Crystal & Symmetry & Theory & Remark & Formation energy [eV per atom] \\
\hline
B5AlAs2Sb4 & P3m1 & HSE06 hybrid DFT & doubtful: it includes the strain energy of another functional's geometry & 0.27 \\
In8P7As & F-43m & r2SCAN+D4 & - & -0.37 \\
CdSr2Se2F2 & P-4m2, #115 & DFT (PBEsol) & - & -2.44 \\
SrS4 & P2/m, #10 & r2SCAN meta-GGA & - & -0.81 \\
SrGeSn2O6 & Imm2, #44 & MACE-MPA-0 (machine-learned potential) & - & -1.91 \\
In2Ge2O7 & P21/c, #14 & DFT (PBEsol) & - & -1.67 \\
Zr2HfSe3S3 & P1, #1 & rev-vdW-DF2 & - & -1.60 \\
Al2In & I4/mmm, #139 & HSE06 hybrid DFT & doubtful: it includes the strain energy of another functional's geometry & 0.16 \\
Cr3Co4Zn & R-3m & r2SCAN+rVV10 & - & 0.16 \\
NiMg2Si & P63/mmc, #194 & DFT (PBEsol) & - & -0.31 \\
AgSr6N & C2/m, #12 & r2SCAN meta-GGA & - & -0.27 \\
Ti2IrSi2 & Immm & DFT-LDA & - & -0.88 \\
In3Ti4 & P6/mmm, #191 & DFT (PBEsol) & - & -0.06 \\
Sn2InNi3 & R32, #155 & BEEF-vdW & - & -0.16 \\
HfTaW4 & Cmmm & TM & - & -0.04 \\
Mg2Cd2HgSeTe4 & Cm & r2SCAN+D3(BJ) & doubtful: it includes the strain energy of another functional's geometry & -0.68 \\